Calculated properties

Crystal  Symmetry  Method  Result
Sn2Cs3I2Br5  I4/mmm, no. 139  r2SCAN+rVV10  electron effective mass in the ab plane 0.18 m0; electron effective mass along [001] 6.1 m0
Y4PS3  Pm-3m, no. 221  r²SCAN  wavelength of the reflectance dip 480 nm; reflectivity at the dip 8 %
Bi5Al3Cl12  R-3c  r2SCAN+rVV10 shifted to the HSE06 gap  real part of the refractive index at 589 nm with the electric field perpendicular to c 2.44; index of refraction for c-polarized light (589 nm) 2.81
Mg2LaSi2  P4/mmm, no. 123  r²SCAN  shear modulus μ 53.7 GPa; modulus of elasticity 128 GPa; Poisson's ratio 0.19; theoretical density 3.73 g/cc; B 69.4 GPa; elastic anisotropy index Aᵁ 0.18